First-principles data

CSi$_2$N$_4$ in P2$_1$/m; PBE0@PBE; calculated smallest direct gap 4.695 eV
AuHfGe in I4/mmm; PET-MAD-S 1.6 (machine-learned potential); formation energy -0.46 eV per atom
zinc silicon nitride in R$\bar{3}$m, applied [0001]–[11$\bar{2}$0] shear of +5.4%; GLLB-SC; hole mass (harmonic mean over directions) 0.733 m_e
PtRu$_2$ in C2/c; revPBE; density of states within about 0.2 eV of the Fermi level 1.087 states/eV per atom
ZrTiS4 in P3m1; rev-vdW-DF2; density 3.525 g/cm³; mean distance to the nearest neighbour 2.498 Å; lattice constant a 3.536 Å; lattice constant c 23.26 Å; mean distance from the Ti site to its 6 nearest neighbours 2.455 Å
ordered Sn$_{0.2}$Ge$_{0.1}$Si$_{0.7}$ in R3m; PET-OMAD-S (machine-learned potential); elastic constant C44 29.61 GPa; Poisson's ratio (Hill average) 0.286; Vickers hardness (empirical estimate) 5.308 GPa; longitudinal speed of sound in a polycrystal 5.651 km/s; transverse speed of sound in a polycrystal 3.091 km/s; elastic Debye temperature 361.5 K
Sn$_2$PbSrO$_6$ in Pmm2; WC; calculated band gap 0.83 eV
C15 Zn$_2$Zr, under uniaxial strain of -3% in the [001] direction; DFT-PBEsol (remark: doubtful); mean transverse strain 0.917 %
GaIn$_2$PAs$_2$ in I$\bar{4}$m2; DFT (LDA) (remark: doubtful); shear modulus (Hill average) 33.59 GPa; Young's modulus (Hill average) 85.93 GPa; elastic constant C11 115.3 GPa; elastic constant C12 29.92 GPa; elastic constant C13 49.22 GPa; elastic constant C33 96.28 GPa
CoFe$_7$ in C2/m, under uniaxial strain of +1.5% in the [001] direction; DFT-PBE; magnetic moment 2.32 μB per atom
Y2MgZrO6 in P21/c, on the lattice of Y2CdZrO6; DFT-PBE; mean distance to the nearest neighbour 2.153 Å; mean distance from the Mg site to its 4 nearest neighbours 2.115 Å
ordered Si$_{2.5}$Ge$_{0.5}$N$_4$ in Pm; DFT-PBE; shear modulus (Hill average) 111.1 GPa; Young's modulus (Hill average) 285.8 GPa
wurtzite GaN in P63mc, +0.8% biaxial strain in the (10-10) plane; GFN1-xTB (tight binding); lowest optical phonon at the zone centre (negative if imaginary) 97.59 cm⁻¹
Al$_2$GaP$_2$Sb in Imm2; DFT-PBEsol (remark: without LO-TO splitting); highest zone-center phonon 413 cm⁻¹
monteponite (cadmium oxide), keeping the CaO lattice; PBEsol+SOC (remark: doubtful); density of states within about 0.2 eV of the Fermi level 0.056 states/eV per atom
Zr$_2$NbO$_6$ in P$\bar{3}$m1, ε$_{biax}$ = +3.6% in the (0001) plane; WC; volume 10.9 Å³ per atom